Calculated properties

compound	symmetry	functional	remark	result
yttrium scandium antimonide YSc5Sb6	C2/m	r2SCAN+rVV10	metallic, and in good metals electrons carry most of the heat	bulk-to-shear modulus ratio 1.72; longitudinal wave velocity 4.75 km s⁻¹; transverse speed of sound 2.72 km s⁻¹; mean sound velocity vm 3.02 km s⁻¹; T_Debye 304 K; minimum lattice thermal conductivity 0.65 W/mK
Ba3P2S8	R-3m	r2SCAN+rVV10	-	electron effective mass for density of states calculations 0.43 mₑ; conduction-band effective DOS at room temperature 7.2e+18 per cm³; spacing of the two lowest CBs 0.20 eV; hole effective mass 1.7 mₑ; density-of-states mass md* for holes 4.0 mₑ; 300 K effective density of valence-band states NV 2e+20 per cm³